Within r2SCAN+rVV10, a 2-atom Co cluster on bare CoSi2(111), ending in a Si-Co-Si trilayer (lowest-energy geometry found, no chemical reaction with the support) (remark: this method missed its lab check; the flat form isn't level) is found to have an E_b/n relative to isolated adatoms (positive = attractive) of -0.82 eV, a detachment energy of one atom to an isolated adatom of -1.64 eV and a binding energy per atom relative to free atoms (positive = bound) of 4.70 eV.

Within r2SCAN+rVV10, a 6-atom Mn cluster on bare β-Si3N4(0001) (lowest form found, unreacted with the surface) (remark: this method missed its lab check; the program warned about an electronic state; the surface is metastable, as it has a lower form; the flat form isn't level) is found to have an E_b/n relative to isolated adatoms (positive = attractive) of -0.75 eV, a binding energy per atom relative to free atoms (positive = bound) of 3.74 eV, a splitting energy into 4-atom + 2-atom adsorbed clusters of -0.98 eV and a splitting energy into 3-atom + 3-atom adsorbed clusters of -1.91 eV.

Within GGA-PBEsol, a cluster of 3 Pd atoms on adsorbate-free Si(100) in the p(2×2) buckled-dimer reconstruction (lowest-energy geometry found, no chemical reaction with the support) (remark: the same calculation in r2SCAN+rVV10 missed its lab check; an atom lies within the surface; includes the cost of raising sunken adatoms to the surface; the intact adatom is only metastable; rests on an intact structure that is metastable against reacting with the surface; the flat form isn't level) is found to have an E_b/n relative to isolated adatoms (positive = attractive) of -0.09 eV and a detachment energy of one atom to an isolated adatom of -0.20 eV.

a 5-atom Bi cluster on hydroxylated monoclinic HfO2(-111), with 2.3 terminal OH and 2.3 bridging OH per nm² (lowest form found, unreacted with the surface) was studied in rev-vdW-DF2 (remark: the same calculation in r2SCAN+rVV10 missed its lab check), where its E_b/n relative to isolated adatoms (positive = attractive) equals 1.51 eV, its detachment energy of one atom to an isolated adatom equals 1.02 eV, its binding energy per atom relative to free atoms (positive = bound) equals 2.31 eV and its splitting energy into 3-atom + 2-atom adsorbed clusters equals 1.47 eV.